Within r2SCAN+rVV10, NbTa2Ru3 [Cmmm] (remark: doubtful: the cell and its end members may not have kept one structure) is found to have a mixing energy relative to NbTa5 and NbRu5 in the Cmmm structure of -211.6 meV/atom.